Simulation summary

compound & symmetry & case & theory & remark & result \\
\hline
iridium tetrafluoride (IrF$_4$) & Fdd2, orthorhombic & - & SevenNet-l3i5 (machine-learned potential) & - & volume 13.6 Å³/atom \\
AgSn$_2$As$_3$ & Cc, monoclinic & substitutional indium impurity at the tin site (site 2 of 2), substitution level 1/12 & PBEsol & - & substitution energy -0.09 eV \\
CrTi$_2$MoN$_4$ & P3m1, trigonal & substitutional tungsten impurity at the chromium site, substitution level 1/4 & mBEEF & - & density of states within about 0.4 eV of the Fermi level 0.547 states/eV per atom \\
Pb$_4$O$_2$SBr$_2$(010) slab & C2/m, monoclinic & 8.1 Å thick film & LDA & - & ionization energy 5.22 eV \\
AgAuIn$_2$Te$_8$ & P-1, triclinic & - & r2SCAN & doubtful: the cell and its end members may not have kept one structure & energy of mixing from AuInTe4 and AgInTe4 in the C2/m structure 0.023 meV/atom \\
Y$_3$Au$_4$Ga$_2$ & C2/m, monoclinic & - & MACE-MPA-0 (machine-learned potential) & - & lowest optical phonon at the zone centre (negative if imaginary) 36.69 cm⁻¹ \\
Th$_2$N$_2$Se(11-20) slab & P-3m1, trigonal & 6.0 Å thick film & HISS & - & calculated band gap 2.49 eV \\
TiIrGe & Pnma & neutral H interstitial, 24-atom cell & PBEsol & - & density of states within about 0.4 eV of the Fermi level 0.638 states/eV per atom \\
Hf4ZnGaN2 & P-6m2 & Hg substituting for Zn, 1 in 4 & optB88-vdW & doubtful: it includes the strain energy of another functional's geometry & substitution energy 0.05 eV \\
In$_2$Al$_3$As$_3$Sb$_2$ & Imm2, orthorhombic & neutral antimony antisite on the aluminum site (site 3 of 3), pure-element reservoirs, 50-atom supercell & rev-vdW-DF2 & doubtful: it includes the strain energy of another functional's geometry & formation energy 2.10 eV \\
V$_2$Se & P4/nmm, tetragonal & - & HISS+SOC & - & density of states within about 0.2 eV of the Fermi level 0.447 states/eV per atom \\
TaNbSnTe$_6$ & Cm, monoclinic & - & r²SCAN+rVV10 & - & bulk modulus 31 GPa \\
bismuth disulfide (BiS$_2$) & C2/m, monoclinic & - & rev-vdW-DF2 & - & formation energy -0.42 eV/atom \\
Hf$_2$Co$_{12}$Si$_7$ & P-6, hexagonal & - & r2SCAN & - & calculated gap between filled and empty levels 0.000 eV \\
NbV2C & Cmcm & (010) surface, 8.8 Å film & r2SCAN & - & density of states within about 0.2 eV of the Fermi level 0.822 states/eV per atom \\
VNiGe(001) slab & P2$_1$/m, monoclinic & 13.4 Å thick film & r2SCAN & - & mean distance to the nearest neighbour 2.411 Å; distance between the film's outermost nuclei 11.50 Å; shortest distance between two atoms 2.310 Å \\
SrZnSi & P6$_3$/mmc, hexagonal & - & AM05 & doubtful: the average over energy may be far from the value at the Fermi level itself, and can even change the other way & density of states within about 0.4 eV of the Fermi level 0.296 states/eV per atom \\
gadolinium monosilicide (GdSi) & - & (010) slab, thickness of about 8 Å, with substitution of the outermost Gd by Ti & PBEsol & - & calculated band gap 0.00 eV \\
AuCu$_2$(110) slab & I4/mmm, tetragonal & 6.5 Å thick film & N12 & - & density of states within about 0.2 eV of the Fermi level 0.250 states/eV per atom \\
SrRhCoSi$_2$ & I-4m2, tetragonal & substitutional tin impurity at the silicon site, substitution level 1/10 & r²SCAN+rVV10 & - & substitution energy 0.97 eV \\
GeSi$_3$C$_3$Sn(010) slab & Amm2, orthorhombic & 17.2 Å thick film & PBEsol & - & work function 4.90 eV \\
Ni2CuAl2 & R3m & neutral Ni-on-Cu antisite, 35-atom cell & r2SCAN & - & density of states within about 0.4 eV of the Fermi level 0.549 states/eV per atom \\
tantalum disilicide (TaSi$_2$) & P3$_2$12, trigonal & substitutional cobalt impurity at the silicon site, substitution level 1/18 & LDA & doubtful: it includes the strain energy of another functional's geometry & substitution energy 1.30 eV \\
demicheleite-(Br) (bismuth sulfide bromide) & Pnma, orthorhombic & substitutional selenium impurity at the bromine site, substitution level 1/8 & r²SCAN+D3(BJ) & - & net spin moment of the cell 0.999 μB; largest spin moment on one atom 0.488 μB \\
SrZnGa & P63/mmc & (11-20) surface, 9.1 Å film & r²SCAN+SOC & - & work function 3.38 eV \\
Nb$_8$As$_3$P$_5$ & Pmm2, orthorhombic & substitutional tantalum impurity at the niobium site (site 8 of 8), dopant: Ta, 12.5% & optB86b-vdW & - & density of states within about 0.4 eV of the Fermi level 0.279 states/eV per atom \\
MnRh$_6$Al$_5$(010) slab & Cmmm, orthorhombic & 6.3 Å thick film & HSE12s & - & net magnetic moment 0.46 μB/atom \\
Ti4Al & C2/c & Sn substituting for Al, 1 in 6 & r2SCAN & - & lattice constant a 7.172 Å; lattice constant b 13.34 Å; lattice constant c 4.481 Å; mean distance from the doped site to its 13 nearest neighbours 2.980 Å; change in volume per atom 1.060 % \\
monoclinic wolframite-type copper(II) tungstate & P2/c, monoclinic & substitutional zinc impurity at the tungsten site, substitution level 1/4 & r2SCAN & not the ground state & net spin moment of the cell 2.002 μB; largest spin moment on one atom 0.982 μB \\
Cu$_3$SbS$_4$ & Pmn2$_1$, orthorhombic & substitutional bismuth impurity at the antimony site, substitution level 1/4 & PBEsol & - & substitution energy -0.11 eV \\
Y$_2$AsSb(11-20) slab & P6$_3$/mmc, hexagonal & 4.2 Å thick film & r2SCAN & - & surface energy 0.92 J/m2 \\
CeCr$_2$CSi$_2$ & P4/mmm, tetragonal & - & r2SCAN & - & density of states within about 0.4 eV of the Fermi level 1.133 states/eV per atom \\